Computed values

Compound, Space group, Functional, Minimum distance from Cr to its nearest neighbors [Å], Longest Cr bond length in the first coordination shell [Å]
NbCr2RuCN, "Pm, #6", PBE, 1.824, 1.985